According to LAK on r2SCAN geometries, a Zn atom (bonded to 4 O; 2.71 Å from the defect) at an O vacancy holding two H (charge +2; as one H on metal and a hydroxyl; the missing O was bonded to 2 In, 1 Ga and 1 Zn; nearest metals In at 2.0 Å, Zn at 2.1 Å, Ga at 2.3 Å, In at 2.8 Å and Zn at 3.2 Å) in amorphous InGaZnO4 (remark: such values missed their lab check; a learned potential made the glass) has a zinc-67 quadrupolar coupling C_Q of -22.0 MHz.